LAK with a full core hole on r2SCAN geometries gives an O atom (neighbours Ga at 1.86 Å (which has 4 O), Ga at 1.89 Å (4 O), In at 2.17 Å (7 O); 3.36 Å from the defect) at an O vacancy (charge +2; the missing O was bonded to 1 Ga and 2 Zn; nearest metals Zn at 2.3 Å, Zn at 2.4 Å, Zn at 2.9 Å, Ga at 3.0 Å and Ga at 3.1 Å) in non-crystalline In–Ga–Zn oxide with [In]:[Ga]:[Zn] = 1:3:6 (remark: such values missed their lab check; a learned potential made the glass; includes a lasting rearrangement of the glass) a change in oxygen K-edge X-ray absorption onset energy from that of the same atom without the defect of 0.25 eV and an O K-edge XANES centroid shift (same atom, with defect minus without) of -0.30 eV.

LAK with a full core hole on r2SCAN geometries predicts that an O atom (neighbours In at 2.11 Å (which has 5 O), In at 2.12 Å (5 O), In at 2.23 Å (6 O), In at 2.27 Å (6 O); 3.8 Å from the defect) at an O vacancy (charge +2; the missing O was bonded to 3 In; nearest metals In at 1.9 Å, In at 2.1 Å, In at 3.0 Å, In at 3.6 Å and In at 3.7 Å) in amorphous ternary oxide containing indium and zinc in a mole ratio of 5 to 1 (remark: such values missed their lab check; a learned potential made the glass; includes a lasting rearrangement of the glass) has a change in oxygen K-edge X-ray absorption onset energy from that of the same atom without the defect of -0.28 eV and an O K-edge XANES centroid shift (same atom, with defect minus without) of 0.59 eV.

r2SCAN with half a core hole gives an O atom (neighbours In at 2.03 Å (which has 4 O), In at 2.11 Å (5 O), In at 2.13 Å (6 O); 3.08 Å from the defect) at an O vacancy (charge +2; the missing O was bonded to 2 In and 1 Ga; nearest metals Ga at 2.0 Å, In at 2.5 Å, In at 3.0 Å, In at 3.2 Å and Ga at 3.4 Å) in amorphous ternary oxide containing indium and gallium in a mole ratio of 3 to 1 (remark: such values missed their lab check; a learned potential made the glass; includes a lasting rearrangement of the glass) a change in oxygen K-edge X-ray absorption onset energy from that of the same atom without the defect of -0.78 eV and an O K-edge XANES centroid shift (same atom, with defect minus without) of -0.02 eV.

LAK with a full core hole on r2SCAN geometries gives an O atom (of a hydroxyl; neighbours Zn at 2.05 Å (which has 4 O), In at 2.22 Å (5 O), In at 2.25 Å (6 O); H at 0.966 Å; 0.97 Å from the defect) at interstitial H (charge +1; as a hydroxyl; nearest metals Zn at 2.5 Å, In at 2.8 Å, In at 2.8 Å, Ga at 3.0 Å and In at 3.1 Å) in a-InGaZnO4 model prepared by cooling at 270 K/ps (remark: such values missed their lab check; a learned potential made the glass) a change in oxygen K-edge X-ray absorption onset energy from that of the same atom without the defect of 2.51 eV and an O K-edge XANES centroid shift (same atom, with defect minus without) of 0.90 eV.

r2SCAN with a full core hole gives an O atom (of a hydroxyl; neighbours In at 2.10 Å (which has 6 O), In at 2.12 Å (6 O); H at 0.982 Å; 0.98 Å from the defect) at interstitial H (charge +1; as a hydroxyl; nearest metals In at 2.5 Å, In at 2.5 Å, In at 2.6 Å, In at 2.9 Å and Ga at 3.0 Å) in amorphous ternary oxide containing indium and gallium in a mole ratio of 2 to 1 (remark: such values missed their lab check; a learned potential made the glass) a change in oxygen K-edge X-ray absorption onset energy from that of the same atom without the defect of 1.32 eV and an O K-edge XANES centroid shift (same atom, with defect minus without) of 0.71 eV.

LAK with a full core hole on r2SCAN geometries gives an O atom (of a hydroxyl; neighbours Ga at 2.04 Å (which has 5 O), In at 2.22 Å (6 O), In at 2.41 Å (6 O); H at 0.972 Å; 0.97 Å from the defect) at interstitial H (charge +1; as a hydroxyl; nearest metals Ga at 2.5 Å, In at 2.6 Å, In at 2.8 Å, In at 3.1 Å and In at 3.3 Å) in non-crystalline In–Ga–Zn oxide with [In]:[Ga]:[Zn] = 3:2:1 (remark: such values missed their lab check; a learned potential made the glass) a change in oxygen K-edge X-ray absorption onset energy from that of the same atom without the defect of 1.94 eV and an O K-edge XANES centroid shift (same atom, with defect minus without) of 0.80 eV.

r2SCAN with half a core hole gives an O atom (neighbours Zn at 1.93 Å (which has 4 O), Zn at 1.95 Å (3 O), Ga at 1.96 Å (4 O), Zn at 1.97 Å (4 O); 2.86 Å from the defect) at an O vacancy (charge +2; the missing O was bonded to 4 Zn; nearest metals Zn at 2.4 Å, Zn at 2.5 Å, Zn at 2.5 Å, Zn at 2.7 Å and Zn at 3.6 Å) in amorphous ternary oxide containing gallium and zinc in a mole ratio of 1 to 5 (remark: such values missed their lab check; a learned potential made the glass) a change in oxygen K-edge X-ray absorption onset energy from that of the same atom without the defect of -0.40 eV and an O K-edge XANES centroid shift (same atom, with defect minus without) of -0.05 eV.

r2SCAN with a full core hole predicts that an O atom (of a hydroxyl; neighbours Ga at 1.89 Å (which has 4 O), Ga at 2.14 Å (5 O); H at 0.979 Å; 0.98 Å from the defect) at interstitial H (charge +1; as a hydroxyl; nearest metals Ga at 2.3 Å, Ga at 2.6 Å, Ga at 2.7 Å, Ga at 3.1 Å and Ga at 3.3 Å) in amorphous Ga-Zn oxide (Ga:Zn = 2:1) (remark: such values missed their lab check; a learned potential made the glass; includes a lasting rearrangement of the glass) has a change in oxygen K-edge X-ray absorption onset energy from that of the same atom without the defect of 1.08 eV and an O K-edge XANES centroid shift (same atom, with defect minus without) of 0.70 eV.